{"formula": "amorphous SiO2 with 4.1 OH per nm²", "case": "reaction Ru(tmm)(CO)3 → Ru(tmm)(CO)2* + CO (Ru(tmm)(CO)3 = tricarbonyl(trimethylenemethane)ruthenium) at a full inhibitor layer of tris(dimethylamino)(methyl)silane (bound by SiMe(NMe2)3 + H* → SiC5H15N2* + C2H7N; 1.4 per nm²), 1.45 nm² cell, gas at 10 Pa", "xc": "transition-state theory on HSE06-D3(BJ)//r2SCAN+rVV10", "remark": "not checked against measurements; one patch of a glass that a learned potential made; the slab has a lower form; with estimated vibrations", "Arrhenius activation energy of the reaction from the adsorbed state (250 °C) [eV]": 1.93, "log10 of the rate constant of the reaction from the adsorbed state in s⁻¹ (250 °C)": -6.6, "log10 of the reverse rate constant in s⁻¹ (250 °C)": 12.0, "log10 of the reaction probability per collision (250 °C)": -18.6}
{"formula": "HfO₂(-111) (monoclinic, chlorinated surface, 9.2 Cl/nm²)", "case": "reaction Hf(HCOO)2* + 2 Cl* → Hf vacancy + HfCl2(HCOO)2(g) at a top Hf atom (originally bonded to 4 O and 3 Cl), A = 1.31 nm² per surface cell", "xc": "ωB97M-V//r2SCAN+rVV10", "remark": "not checked against measurements; includes the strain of a crowded layer; may include a rearrangement of the surface", "desorption energy of the etch product [eV]": 3.43}
{"formula": "diamond cubic Si", "sg": "Fd-3m", "case": "Sb on Si's site next to Zn on Si's site, charge 0, spin 1/2, about Cs symmetry, nucleus: Si with 4 Si at 2.35 to 2.36 Å, 3.79 Å from the atom with the most spin, mean of 2 alike, the lower in isotropic coupling's size of 2 such", "xc": "r2SCAN on HSE06 geometries", "remark": "probably depends on the cell's size; the isotropic part lacks core polarization", "isotropic ²⁹Si hyperfine coupling a [MHz]": -6.19, "axial ²⁹Si hyperfine coupling b (A∥ = a + 2b) [MHz]": -2.29}
{"formula": "Ru(0001), with a quarter layer of O in hcp hollows (2×2)", "case": "surface Ru atom (bonded to 9 Ru, and to N of the adsorbate; 1.1 Å below the adsorbate-free surface's top heavy atom) beside the adsorbed product of the step Ti(NMe2)4 → Ti(NMe2)3* + NMe2*, coverage 0.99 per nm²", "xc": "RPBE ΔSCF on r2SCAN+rVV10 geometries", "remark": "its lab check passed, but had no case like this; the product may have lower forms", "core-level Ru 3d5/2 binding energy (from the Fermi level, calibrated to one measured line) [eV]": 279.99, "core-level Ru 3d5/2 binding-energy shift (relative to the substrate's own line) [eV]": 0.00}
{"formula": "amorphous-phase InGaZnO₄", "case": "In atom (bonded to 5 O; 3.91 Å from the defect) at an O vacancy (charge 0; the missing O was bonded to 1 In, 2 Ga and 1 Zn; nearest metals Ga at 1.5 Å, Ga at 1.7 Å, Zn at 2.2 Å, In at 2.4 Å and Ga at 3.5 Å)", "xc": "DFT (r2SCAN)", "remark": "not checked against measurements; a learned potential made the glass; with the core hole its sign may differ", "initial-state In 1s binding-energy shift (relative to its element's mean in the defect-free film) [eV]": -0.16, "initial-state In 1s binding-energy shift (relative to the same atom without the defect) [eV]": -0.01}
{"formula": "amorphous-phase In₂O₃", "case": "O atom (bonded to 3 In; 3.06 Å from the defect) at an O vacancy (charge +2; the missing O was bonded to 3 In; nearest metals In at 2.5 Å, In at 2.9 Å, In at 3.2 Å, In at 3.6 Å and In at 3.8 Å)", "xc": "HSE06 on r2SCAN geometries", "remark": "such values missed their lab check; a learned potential made the glass; includes a lasting rearrangement of the glass", "quadrupole coupling C_Q of ¹⁷O [MHz]": -4.67}
{"formula": "In-Ga-O in the amorphous phase (In:Ga at. ratio 1:5)", "case": "Ga atom (bonded to 4 O; 2.43 Å from the defect) at an O vacancy holding two H (charge +2; as one H on metal and a hydroxyl; the missing O was bonded to 1 In and 3 Ga; nearest metals Ga at 1.9 Å, Ga at 2.2 Å, Ga at 2.3 Å, In at 2.5 Å and Ga at 3.6 Å)", "xc": "DFT (r2SCAN)", "remark": "such values missed their lab check; a learned potential made the glass", "quadrupole coupling C_Q of ⁷¹Ga [MHz]": -20.4, "field-gradient asymmetry η": 0.78}